Simulation summary

- bare monoclinic HfO2(-111), Cl atom (bonded to 2 Hf of the surface) of reacted Si2Cl6 (split into Cl4Si2 (on Hf and O) and 2 × Cl (on Hf)), coverage 0.76 per nm²: r2SCAN+rVV10 (remark: other products may be lower) closest Cl–Hf contact distance to the surface 2.55 angstrom, longest adsorbate–surface Cl–Hf bond 2.98 angstrom, vertical distance above the highest heavy atom of the adsorbate-free surface 0.9 angstrom